Computed values

| crystal | symmetry | functional | remark | result |
|---|---|---|---|---|
| Ni3Sr2 | Cmce | r²SCAN | - | energy of formation 0.04 eV per atom |
| Ni2YSi | Pnma | r²SCAN | - | permittivity at 633 nm (ε1) -3.4; permittivity at 633 nm (ε2) 23 |
| GaIr2 | P2/m | r²SCAN | - | states at the Fermi level 0.44 per eV per atom |
| Ni4Co3V | I4/mmm | r²SCAN | - | mean Bader charge (V) 1.13 e; mean Bader charge (Co) 0.02 e; mean Bader charge (Ni) -0.29 e |
| Pd2Ni2Zr2HfAs4 | Pm | r²SCAN | metallic, and in good metals electrons carry most of the heat | bulk over shear modulus 2.23; longitudinal sound speed 5.03 km/s; transverse sound speed 2.67 km/s; mean sound speed 2.98 km/s; Debye temperature 344 K; minimum lattice thermal conductivity 0.87 W/(m K) |
| Co3FeZr4 | I4/mmm | r²SCAN | - | interband ε2 (0.5 eV) 26; interband ε2 (0.75 eV) 16; interband ε2 (1 eV) 15; interband ε2 (1.25 eV) 13; interband ε2 (1.5 eV) 14; interband ε2 (2 eV) 20 |
| AlNa2KP2 | Ibam | r2SCAN + spin-orbit coupling | - | r2SCAN gap with the coupling 1.54 eV |
| Mo10MgAg6O33 | P1 | r2SCAN+U | - | energy of formation -1.65 eV per atom |
| NaK3Rb2F6 | C2/m | r²SCAN | - | quadrupole coupling size (Na) 1.35 MHz; highest NQR line (Na) 0.704 MHz |
| TiLaSbO6 | Pna21 | r²SCAN | - | nearest neighbours (Ti–O) 1.85 Å; nearest neighbours (Sb–O) 1.95 Å; nearest neighbours (La–O) 2.45 Å |
| ReRb3Cs2O6 | C2/m | r²SCAN | - | mean Bader basin volume (Cs) 32.3 Å³; mean Bader basin volume (Rb) 24.7 Å³; mean Bader basin volume (Re) 8.9 Å³; mean Bader basin volume (O) 15.3 Å³ |
| LaRuGa4 | Cmcm | r²SCAN | - | energy of formation -0.53 eV per atom |
| C14H13NO4S | P-1 | r2SCAN+rVV10 | - | mean Bader charge (C) 0.12 e; mean Bader charge (H) 0.15 e; mean Bader charge (O) -1.32 e; mean Bader charge (N) -1.37 e; mean Bader charge (S) 3.13 e |
| Al2BaSe2S2 | Cccm | r2SCAN+rVV10 | - | nearest neighbours (Al–S) 2.25 Å; nearest neighbours (Al–Se) 2.40 Å; nearest neighbours (Ba–S) 3.31 Å |
| NbZnBa2O6 | Fm-3m | r²SCAN | metallic, and in good metals electrons carry most of the heat | bulk over shear modulus 2.25; longitudinal sound speed 5.57 km/s; transverse sound speed 2.94 km/s; mean sound speed 3.29 km/s; Debye temperature 410 K; minimum lattice thermal conductivity 1.1 W/(m K) |
| YbRa2B6O12 | R-3 | r²SCAN | - | mean Bader charge (Ra) 1.71 e; mean Bader charge (Yb) 1.73 e; mean Bader charge (B) 2.41 e; mean Bader charge (O) -1.63 e |
| CsSrCuI4 | P21/m | r2SCAN+rVV10 | - | electrons per atom (filled shells, Cs 5p) 6.0; band centre from the valence band top (filled shells, Cs 5p) -8.46 eV; electrons per atom (filled shells, Cu 3d) 9.9; band centre from the valence band top (filled shells, Cu 3d) -1.00 eV; electrons per atom (filled shells, I 5p) 5.6; band centre from the valence band top (filled shells, I 5p) -2.48 eV |
| AcLa2Rb3Te6 | C2/m | r2SCAN shifted to the HSE06 gap + spin-orbit coupling | - | refractive index at 589 nm (perpendicular to the ab plane) 2.49; refractive index at 589 nm (along b) 2.73; refractive index at 589 nm (along a) 2.73 |
| CuBaP2 | P2/m | r²SCAN | - | resistivity times mean free path along worst axis 126 ×10⁻¹⁶ Ω m² |
| PtNi2Sc | P4/mmm | r²SCAN | - | states at the Fermi level per eV per atom of its element (Sc 3d) 0.16; states at the Fermi level per eV per atom of its element (Ni 3d) 0.82; states at the Fermi level per eV per atom of its element (Pt 5d) 0.27 |
| C7H8ClCuN3O2 | P-1 | r2SCAN+rVV10 | - | field gradient Vzz (Cu) -9.12 ×10²¹ V/m²; field gradient's asymmetry (Cu) 0.13; quadrupole coupling size (Cu) 48.5 MHz; highest NQR line (Cu) 24.3 MHz; field gradient Vzz (Cl) 9.86 ×10²¹ V/m²; field gradient's asymmetry (Cl) 0.75 |
| SrNiCuSi | P-6m2 | r²SCAN | - | plasma frequency 5.00 eV; rms Fermi velocity 6.17 ×10⁵ m/s; resistivity times mean free path 13.8 ×10⁻¹⁶ Ω m²; lowest plasma frequency 1.69 eV; highest plasma frequency 6.01 eV; resistivity times mean free path along best axis 9.72 ×10⁻¹⁶ Ω m² |
| SiSeS | P21/c | r2SCAN+rVV10 | - | field gradient Vzz (Si) 0.59 ×10²¹ V/m²; field gradient's asymmetry (Si) 0.80; field gradient Vzz (Se) -33.9 ×10²¹ V/m²; field gradient's asymmetry (Se) 0.54; field gradient Vzz (S) -12.9 ×10²¹ V/m²; field gradient's asymmetry (S) 0.65 |
| PaBiBa2O6 | Fm-3m | r²SCAN | - | electron density of states mass 42 m_e; effective density of conduction states at 300 K 6.8e+21 per cm³; distance to the next conduction band 0.37 eV; hole mass 0.84 m_e; hole density of states mass 2.0 m_e; effective density of valence states at 300 K 7.2e+19 per cm³ |